Calculated properties

Calculations on the (F_N–P_N) defect complex in GaN (in the q = +2 charge state) with r2SCAN (remark: such values missed their lab check, which had only other elements) yield an initial-state Ga 2p binding-energy shift from the perfect crystal (one atom 1.5 Å from the defect's centre) of 1.66 eV, an initial-state Ga 2p binding-energy shift from the perfect crystal (one atom 2.4 Å from the defect's centre) of 0.94 eV, an initial-state Ga 2p binding-energy shift from the perfect crystal (mean over 2 atoms 2.7 Å from the defect's centre) of 1.56 eV, an initial-state Ga 2p binding-energy shift from the perfect crystal (mean over 2 atoms 3.4 Å from the defect's centre) of 0.72 eV and an initial-state Ga 2p binding-energy shift from the perfect crystal (one atom 3.6 Å from the defect's centre) of 1.46 eV.
With r2SCAN, we obtain for Ga on Zn's site next to a vacancy of Zn in InGaZnO4 (space group P2/m) (Ga and Zn ordered in rows, charge -1) (remark: such values missed their lab check, which had only other elements) an initial-state Ga 2p binding-energy shift from the perfect crystal (one atom 1.6 Å from the defect's centre) of -0.27 eV, an initial-state Ga 2p binding-energy shift from the perfect crystal (mean over 2 atoms 2.8 Å from the defect's centre, the lower in value of 2 sorts there) of -0.52 eV, an initial-state Ga 2p binding-energy shift from the perfect crystal (mean over 2 atoms 2.8 Å from the defect's centre, the higher in value of 2 sorts there) of -0.20 eV, an initial-state Zn 2p binding-energy shift from the perfect crystal (mean over 2 atoms 3.6 Å from the defect's centre) of -0.42 eV and an initial-state Ga 2p binding-energy shift from the perfect crystal (one atom 4.3 Å from the defect's centre) of -0.52 eV.
Calculations on S on O's site in β-Ga2O3 (space group C2/m) (charge 0, on the O site with 3 Ga at 1.84 to 1.94 Å) with r2SCAN (remark: such values missed their lab check, which had only other elements) yield an initial-state Ga 2p binding-energy shift from the perfect crystal (one atom 2.2 Å from the defect's centre) of 0.33 eV, an initial-state Ga 2p binding-energy shift from the perfect crystal (mean over 2 atoms 2.3 Å from the defect's centre) of 0.20 eV and an initial-state Ga 2p binding-energy shift from the perfect crystal (mean over 2 atoms 2.9 Å from the defect's centre) of 0.01 eV.
With r2SCAN, we obtain for the (C_As–H_i) defect complex in GaAs (in the q = 0 charge state) (remark: such values missed their lab check, which had only other elements; one k-point can split like atoms by about 0.3 eV) an initial-state Ga 2p binding-energy shift from the perfect crystal (mean over 3 atoms 2.2 Å from the defect's centre) of -0.21 eV and an initial-state Ga 2p binding-energy shift from the perfect crystal (one atom 2.7 Å from the defect's centre) of 0.68 eV.